First-principles data

HSE06 gives GdPd2Ga3 [P6/mmm] a single-crystal elastic constant C13 of 77.25 GPa, a single-crystal elastic constant C33 of 241.9 GPa, a single-crystal elastic constant C44 of 61.10 GPa, a highest spin moment of any atom of 7.123 μB, a VRH Poisson's ratio of 0.271 and a longitudinal sound speed in the polycrystalline material of 4.716 km s⁻¹. PBEsol gives a neutral Si-on-Sc antisite in Sc2Pt4AlSi3 [P-4m2] (40-atom cell, from the pure elements) a defect formation enthalpy ΔHf of 3.74 eV. PBEsol gives CsRb4CuSb2 [R-3m] an electron band mass of 0.18 m_e. HSE06 predicts that Sb substituting for Ir in IrSn [P-3m1] (1 in 18) (remark: doubtful) has a substitution energy E_sub of 1.51 eV. r2SCAN gives a LiNbO3-type magnesium metastannate(11-20) slab (d_slab = 10.5 Å) a VBM depth below vacuum of 7.05 eV. PBEsol predicts that Li2MgCoF6 [R3] has a single-crystal elastic constant C44 of 38.57 GPa, a highest spin moment of any atom of 2.617 μB, a VRH Poisson's ratio of 0.290, a longitudinal sound speed in the polycrystalline material of 6.097 km s⁻¹, a vt (polycrystal) of 3.314 km s⁻¹ and a Debye temperature (elastic) of 508.4 K. MACE-MPA-0 (machine-learned potential) gives a vanadium substitutional on W (site 1 of 2) in W3Mo3Al2 [Pmm2] (1 out of 12) a substitution energy E_sub of -0.18 eV. AM05 gives a W2MoCo3(110) slab [Pmm2] (d_slab = 6.4 Å) (remark: doubtful: it includes the strain energy of another functional's geometry) a γ_surf of 3.07 J m-2. PBEsol predicts that YLu2Au5 [Amm2] has a DOS near EF (about ±0.4 eV) of 0.542 states/eV per atom, an isotropic shear modulus μ (Hill approximation) of 39.29 GPa, an E_VRH of 105.3 GPa, a frequency of the highest optical mode at Γ in the computed cell of 164.8 cm⁻¹, a VRH Poisson's ratio of 0.340 and a longitudinal sound speed in the polycrystalline material of 3.380 km s⁻¹. r2SCAN gives a Ru substitutional on Ni (next to 3 Ge, 3 Ni, 1 Pt and 3 Si) in Pt3Ni5Ge3Si5 [Cm] (1 out of 10) a DOS near EF (about ±0.4 eV) of 0.285 states/eV per atom. PBEsol gives an AuAsO3(100) slab [C2/m] (d_slab = 4.8 Å) a VBM depth below vacuum of 6.37 eV. optB86b-vdW gives zinc-blende scandium nitride a longitudinal sound speed in the polycrystalline material of 7.753 km s⁻¹, a vt (polycrystal) of 3.574 km s⁻¹ and a Debye temperature (elastic) of 492.4 K. Measurements on ScN (Fm-3m) find a Debye temperature of 721 K. r2SCAN predicts that a neutral O interstitial in Si6CGe5 [C222] (24 atoms/cell) has a greatest distance moved by any host atom of 0.521 Å. PBEsol gives Fe11Si5 [Pm-3m] a DOS near EF (about ±0.4 eV) of 0.778 states/eV per atom and a highest spin moment of any atom of 2.565 μB. r2SCAN predicts that a Zn substitutional on Si (site 3 of 5) in 15R-silicon carbide (1 out of 35) has a unit cell dimension a of 3.086 Å, a lattice parameter c of 37.84 Å, an average distance from the impurity site to the 4 nearest atoms of 2.046 Å and a lattice volume change on a per-atom basis of 0.680 %. r2SCAN predicts that a Zn substitutional on Cu in NbIrCu4 [F-43m] (1 out of 16) has a substitution energy E_sub of -0.22 eV.